We ran HSE06 hybrid DFT on Ag on Ga's site in wurtzite GaN (P63mc) (in its lowest form at each charge) (remark: not checked against measurements) and found that its trace of the relaxation volume tensor for q = -1, E_F at the VBM is 8.0 Å^3, its V_rel (q = -1, E_F = CBM) is 1.9 Å^3, its rate of change of the formation energy with equibiaxial tensile strain in (001), charge -1, Fermi level at the top of the valence band is -182 meV/% and its dE_f/dε (uniaxial stress ∥ [100], tensile ε > 0, q = -1, E_F = E_VBM) is -62 meV/%.